DFT results

Task: estimate the r2SCAN result for Si_{Hf} in zircon-type HfSiO₄ (most stable geometry for each charge state) (remark: not checked against measurements).
Answer: acceptor level (0/−) above Ev 4.33 eV, pressure coefficient of the (0/-1) transition level relative to the valence band maximum 90 meV/GPa and rate of change with pressure of EC − ET for the (0/-1) level -65 meV/GPa